First-principles data

AlN (aluminum nitride), Ge_N center, most stable geometry for each charge state / r²SCAN (remark: not checked against measurements) / lowest principal value of the elastic dipole tensor for q = +1, EF = E_VBM (positive = expansive) 17.8 eV / median eigenvalue of Pij for q = +1 and EF = Ev (positive = lattice expansion) 23.1 eV / maximum eigenvalue of the elastic dipole tensor Pij for q = +1 and EF = E_VBM (positive = expansive) 26.6 eV
HfZrO4 (space group Pc), interstitial N, an ordered alloy, in its lowest form at each charge / DD-r²SCAN (remark: the supercell may bias an open shell's anisotropy; not checked against measurements) / lowest eigenvalue of the elastic dipole tensor in charge state 0 (positive for lattice expansion) 1.5 eV / median of the three elastic dipole tensor eigenvalues for the defect with charge 0 (positive when the crystal tends to expand) 10.9 eV / highest principal component of the elastic dipole tensor, P_max (charge state 0, positive for expansion of the host) 17.2 eV
beta-silicon nitride, O_N–C_Si pair, most stable geometry for each charge state / HSE06 (remark: the supercell may bias an open shell's anisotropy; not checked against measurements) / lowest eigenvalue of the elastic dipole tensor in charge state 0 (positive for lattice expansion) -18.4 eV / median of the three elastic dipole tensor eigenvalues for the defect with charge 0 (positive when the crystal tends to expand) -12.5 eV / highest principal component of the elastic dipole tensor, P_max (charge state 0, positive for expansion of the host) 3.5 eV
GaP (gallium phosphide), V_P–V_Ga pair, most stable geometry for each charge state / DD-r²SCAN (remark: not checked against measurements) / lowest principal value of the elastic dipole tensor for q = -2, EF = E_VBM (positive = expansive) -18.2 eV / median eigenvalue of Pij for q = -2 and EF = Ev (positive = lattice expansion) -9.1 eV / maximum eigenvalue of the elastic dipole tensor Pij for q = -2 and EF = E_VBM (positive = expansive) -8.3 eV
GaN (gallium nitride), V_N–F_N pair, at the energy minimum of the migration path / HSE06 (remark: the pair may not be bound; a rival form or path lies close; not checked against measurements) / lowest principal value of the elastic dipole tensor for q = +3, EF = E_VBM (positive = expansive) 6.9 eV / median eigenvalue of Pij for q = +3 and EF = Ev (positive = lattice expansion) 9.2 eV / maximum eigenvalue of the elastic dipole tensor Pij for q = +3 and EF = E_VBM (positive = expansive) 12.1 eV
monoclinic InGaZnO₄ (IGZO) (space group P2/m, #10), Hᵢ center, cation-ordered supercell, global-minimum configuration found per charge state / r²SCAN (remark: not checked against measurements) / lowest principal value of the elastic dipole tensor for q = +1, EF = E_VBM (positive = expansive) 1.9 eV / median eigenvalue of Pij for q = +1 and EF = Ev (positive = lattice expansion) 4.9 eV / maximum eigenvalue of the elastic dipole tensor Pij for q = +1 and EF = E_VBM (positive = expansive) 10.5 eV
Ru (ruthenium), V_Ru–Ag_Ru pair, at the energy minimum of the migration path / r²SCAN (remark: a rival form or path lies close; the same calculation in PBEsol missed its lab check) / lowest principal elastic dipole moment (positive sign: defect expands the lattice) -3.0 eV / middle principal value of the elastic dipole tensor Pij (positive = expands the crystal) -2.8 eV / P1 (elastic dipole principal values ordered P1 ≥ P2 ≥ P3, positive for dilatation of the crystal) 0.3 eV
4H-silicon carbide (space group P6₃mc, #186), Gaᵢ center, at the energy minimum of the migration path / HSE06 (remark: a rival form or path lies close; not checked against measurements) / lowest principal value of the elastic dipole tensor for q = +1, EF = E_VBM (positive = expansive) 19.0 eV / median eigenvalue of Pij for q = +1 and EF = Ev (positive = lattice expansion) 19.7 eV / maximum eigenvalue of the elastic dipole tensor Pij for q = +1 and EF = E_VBM (positive = expansive) 26.2 eV
monoclinic ZrO2 (space group P21/c), N on O's site next to a vacancy of O, in the lowest form on its migration path / r²SCAN (remark: a rival form or path lies close; not checked against measurements) / lowest principal value of the elastic dipole tensor for q = -1, EF = E_VBM (positive = expansive) -0.9 eV / median eigenvalue of Pij for q = -1 and EF = Ev (positive = lattice expansion) 0.2 eV / maximum eigenvalue of the elastic dipole tensor Pij for q = -1 and EF = E_VBM (positive = expansive) 5.7 eV
ferroelectric orthorhombic hafnium oxide, V_O–F_O pair, at the energy minimum of the migration path / HSE06 (remark: the pair may not be bound; a rival form or path lies close; not checked against measurements) / lowest principal value of the elastic dipole tensor for q = +3, EF = E_VBM (positive = expansive) -3.5 eV / median eigenvalue of Pij for q = +3 and EF = Ev (positive = lattice expansion) 5.3 eV / maximum eigenvalue of the elastic dipole tensor Pij for q = +3 and EF = E_VBM (positive = expansive) 7.8 eV
fluorite calcium fluoride, Fᵢ center, most stable geometry for each charge state / r²SCAN (remark: the supercell may bias an open shell's anisotropy; not checked against measurements) / lowest eigenvalue of the elastic dipole tensor in charge state 0 (positive for lattice expansion) 1.3 eV / median of the three elastic dipole tensor eigenvalues for the defect with charge 0 (positive when the crystal tends to expand) 4.6 eV / highest principal component of the elastic dipole tensor, P_max (charge state 0, positive for expansion of the host) 4.6 eV
bixbyite In2O3 (space group Ia-3), interstitial Pt, in the lowest form on its migration path / r²SCAN (remark: depends on the cell's size; not checked against measurements) / lowest principal value of the elastic dipole tensor for q = +2, EF = E_VBM (positive = expansive) 7.6 eV / median eigenvalue of Pij for q = +2 and EF = Ev (positive = lattice expansion) 13.1 eV / maximum eigenvalue of the elastic dipole tensor Pij for q = +2 and EF = E_VBM (positive = expansive) 29.9 eV